Formula	System	Functional	Remark	Bader charge on the attacked Zr atom [e]	net Bader charge on the departing O [e]	Bader charge q of the Br from the incoming molecule [e]	Partial charge (Bader) on the transferred H [e]
amorphous phase of Zr2Al2O7	reaction Zr-O + HBr → Zr-Br + H-O of one molecule with one Zr-O bond, at one 2.19 Å bond picked as typical, with the attacked Zr bonded to 7 O, and the leaving O to 1 Al and 3 Zr at angles of 101°, 105° and 114° to the bond, at the transition state	r2SCAN+rVV10	a learned potential made the glass; other bonds change too; the highest of 2 saddles; the attacked bond doesn't fully break	2.58	-1.46	-0.20	0.07